{"compound": "a-InGaZnO4 obtained at a quenching rate of 270 K ps⁻¹", "system": "Zn atom (bonded to 5 O; to 6 O without the defect; 3.54 Å from the defect) at interstitial H (charge -1; as H on metal; nearest metals Zn at 1.6 Å, Ga at 2.4 Å, Ga at 2.6 Å, Zn at 3.3 Å and Zn at 3.4 Å)", "method": "LAK on r2SCAN geometries", "remark": "such values missed their lab check; a learned potential made the glass; usually not the lowest form at this charge; includes a lasting rearrangement of the glass", "C_Q(⁶⁷Zn) [MHz]": 13.4}